- silicon-I, substitutional Ge next to substitutional Zn, charge +1, spin 3/2, about C3v symmetry, nucleus: Si with 4 Si at 2.36 Å, 5.92 Å from the atom with the most spin, mean of 3 alike: r2SCAN on HSE06 geometries (remark: the ground state is unsure; probably depends on the cell's size; sensitive to the k-mesh; the isotropic part lacks core polarization) A_iso(²⁹Si) -4.05 MHz, b(²⁹Si) (A∥ = a + 2b) -1.48 MHz
- beta-silicon nitride, Mn-on-Si substitution, charge -2, spin 5/2, about Cs symmetry, nucleus: Si with 4 N at 1.64 to 1.75 Å, 3.1 Å from the atom with the most spin: r2SCAN on HSE06 geometries (remark: the isotropic part lacks core polarization) A_iso(²⁹Si) -3.11 MHz, b(²⁹Si) (A∥ = a + 2b) -0.42 MHz
- 4H-SiC (P63mc), interstitial Ni, 4H polytype, charge +1, spin 1/2, about Cs symmetry, nucleus: Si with 4 C at 1.85 to 1.89 Å, 3.74 Å from the atom with the most spin: DD-PBE0 on HSE06 geometries (remark: the isotropic part lacks core polarization) A_iso(²⁹Si) 8.54 MHz, b(²⁹Si) (A∥ = a + 2b) 0.18 MHz
- quartz (silica) (P3221), P-on-O substitution, charge 0, spin 1/2, about C1 symmetry, nucleus: Si with 3 O at 1.61 to 1.62 Å and 1 P at 2.17 Å, 2.17 Å from the atom with the most spin, mean of 2 alike: HSE06 (remark: the isotropic part lacks core polarization) A_iso(²⁹Si) 32.1 MHz, b(²⁹Si) (A∥ = a + 2b) -1.06 MHz